LaAg4Al8 [I4/mmm] by r2SCAN → 3p orbital population per Al atom (occupied states) 2.2, E_F-referenced center of mass of the occupied Al 3p partial DOS -4.07 eV